crystal & symmetry & system & theory & result \\
\hline
Ba$_{3}$FeNb$_{2}$O$_{9}$ & P-3m1, No. 164 & - & PBEsol+DMFT & largest screened d-shell local moment in the paramagnetic phase 3.828 μB; largest instantaneous d-shell moment m$_{inst}$ 3.858 μB \\
YCu$_{7}$O$_{12}$ & Im-3, No. 204 & - & PBEsol+DMFT & largest screened d-shell local moment in the paramagnetic phase 0.161 μB; largest instantaneous d-shell moment m$_{inst}$ 0.990 μB; quasiparticle mass enhancement factor m*/m$_{b}$ 1.367 \\
Ca$_{3}$Mn$_{2}$CoRu$_{3}$As$_{6}$ & F222, No. 22 & constrained to the Ca$_{3}$Mn$_{2}$CoRu$_{3}$P$_{6}$ lattice & PBEsol+DMFT & largest screened d-shell local moment in the paramagnetic phase 1.015 μB; largest instantaneous d-shell moment m$_{inst}$ 2.134 μB; quasiparticle mass enhancement factor m*/m$_{b}$ 1.789 \\
CoNiAgAl3 & I4/mmm & I4/mmm order with 80% unlike pairs & PBEsol+DMFT & largest screened d-shell local moment in the paramagnetic phase 0.282 μB; largest instantaneous d-shell moment m$_{inst}$ 1.327 μB; quasiparticle mass enhancement factor m*/m$_{b}$ 1.369 \\
Mn$_{2}$Au$_{4}$Ag$_{3}$ & C2/m, No. 12 & - & PBEsol+DMFT & largest screened d-shell local moment in the paramagnetic phase 3.925 μB; largest instantaneous d-shell moment m$_{inst}$ 3.998 μB \\
rhombohedral LaCuO$_{3}$ & - & +1% strain applied along the [11-20] axis & PBEsol+DMFT & largest screened d-shell local moment in the paramagnetic phase 0.101 μB; largest instantaneous d-shell moment m$_{inst}$ 0.941 μB; quasiparticle mass enhancement factor m*/m$_{b}$ 1.319 \\
TiRu$_{2}$Ga & Fm-3m, No. 225 & constrained to the TiCo$_{2}$Ga lattice & PBEsol+DMFT & largest screened d-shell local moment in the paramagnetic phase 0.083 μB; largest instantaneous d-shell moment m$_{inst}$ 1.434 μB; quasiparticle mass enhancement factor m*/m$_{b}$ 1.100 \\
Ga$_{2}$RuIr & Fm-3m, No. 225 & - & PBEsol+DMFT & largest screened d-shell local moment in the paramagnetic phase 0.035 μB; largest instantaneous d-shell moment m$_{inst}$ 1.420 μB; quasiparticle mass enhancement factor m*/m$_{b}$ 1.087 \\
Co$_{2}$B (dicobalt boride) & I4/mcm, No. 140 & -0.5% strain applied along the [110] axis & PBEsol+DMFT & largest screened d-shell local moment in the paramagnetic phase 0.440 μB; largest instantaneous d-shell moment m$_{inst}$ 1.483 μB; quasiparticle mass enhancement factor m*/m$_{b}$ 1.742 \\
HfNbMn$_{3}$Ge$_{4}$ & Fmm2, No. 42 & - & PBEsol+DMFT & largest screened d-shell local moment in the paramagnetic phase 1.757 μB; largest instantaneous d-shell moment m$_{inst}$ 2.517 μB \\
ordered VSe$_{1.5}$Te$_{0.5}$ & P-6m2, No. 187 & - & PBEsol+DMFT & largest screened d-shell local moment in the paramagnetic phase 0.759 μB; largest instantaneous d-shell moment m$_{inst}$ 2.003 μB; quasiparticle mass enhancement factor m*/m$_{b}$ 1.671 \\
HfZr2CrC4 & C2/m & on the lattice of HfTi2CrC4 & PBEsol+DMFT & largest screened d-shell local moment in the paramagnetic phase 0.816 μB; largest instantaneous d-shell moment m$_{inst}$ 2.021 μB; quasiparticle mass enhancement factor m*/m$_{b}$ 1.594 \\
B2 TiCo & Pm-3m, No. 221 & - & PBEsol+DMFT & largest screened d-shell local moment in the paramagnetic phase 0.479 μB; largest instantaneous d-shell moment m$_{inst}$ 1.625 μB; quasiparticle mass enhancement factor m*/m$_{b}$ 1.691 \\
ordered Hf$_{0.5}$Ti$_{0.5}$Zn$_{2}$Al$_{3}$ & I-42m, No. 121 & - & PBEsol+DMFT & largest screened d-shell local moment in the paramagnetic phase 0.194 μB; largest instantaneous d-shell moment m$_{inst}$ 1.696 μB; quasiparticle mass enhancement factor m*/m$_{b}$ 1.064 \\
Zr$_{8}$V & I4/mmm, No. 139 & biaxial ε$_{∥}$ = -3%, (001) plane & PBEsol+DMFT & largest screened d-shell local moment in the paramagnetic phase 1.646 μB; largest instantaneous d-shell moment m$_{inst}$ 2.420 μB; quasiparticle mass enhancement factor m*/m$_{b}$ 1.442 \\
Co$_{5}$PtCu & I4mm, No. 107 & - & PBEsol+DMFT & largest screened d-shell local moment in the paramagnetic phase 1.163 μB; largest instantaneous d-shell moment m$_{inst}$ 1.707 μB; quasiparticle mass enhancement factor m*/m$_{b}$ 2.727 \\
VS$_{3}$ & P-1, No. 2 & +4.5% shear deformation between [100] and [010] & PBEsol+DMFT & largest screened d-shell local moment in the paramagnetic phase 1.012 μB; largest instantaneous d-shell moment m$_{inst}$ 1.927 μB; quasiparticle mass enhancement factor m*/m$_{b}$ 3.335 \\
MgVF$_{6}$ & Fm-3m, No. 225 & - & PBEsol+DMFT & largest screened d-shell local moment in the paramagnetic phase 0.978 μB; largest instantaneous d-shell moment m$_{inst}$ 1.373 μB \\
MnFe$_{2}$PdNi$_{2}$ & Pmmm, No. 47 & 3 GPa & PBEsol+DMFT & largest screened d-shell local moment in the paramagnetic phase 3.032 μB; largest instantaneous d-shell moment m$_{inst}$ 3.330 μB \\
CoCr$_{2}$TiSe$_{6}$ & R3, No. 146 & - & PBEsol+DMFT & largest screened d-shell local moment in the paramagnetic phase 3.178 μB; largest instantaneous d-shell moment m$_{inst}$ 3.410 μB \\
Sc$_{3}$NiZn$_{2}$ & P-3m1, No. 164 & constrained to the Sc$_{3}$PtZn$_{2}$ lattice & PBEsol+DMFT & largest screened d-shell local moment in the paramagnetic phase 0.095 μB; largest instantaneous d-shell moment m$_{inst}$ 1.022 μB; quasiparticle mass enhancement factor m*/m$_{b}$ 1.075 \\
Ir$_{3}$RuO$_{8}$ & Immm, No. 71 & +1% strain applied along the [100] axis & PBEsol+DMFT & largest screened d-shell local moment in the paramagnetic phase 0.297 μB; largest instantaneous d-shell moment m$_{inst}$ 1.430 μB; quasiparticle mass enhancement factor m*/m$_{b}$ 1.124 \\
CaRu2S5O & Cm & +2% uniaxial strain along [100] & PBEsol+DMFT & largest screened d-shell local moment in the paramagnetic phase 0.201 μB; largest instantaneous d-shell moment m$_{inst}$ 1.441 μB; quasiparticle mass enhancement factor m*/m$_{b}$ 1.257 \\
D019 WCo3 & P63/mmc & - & PBEsol+DMFT & largest screened d-shell local moment in the paramagnetic phase 0.232 μB; largest instantaneous d-shell moment m$_{inst}$ 1.462 μB; quasiparticle mass enhancement factor m*/m$_{b}$ 1.525 \\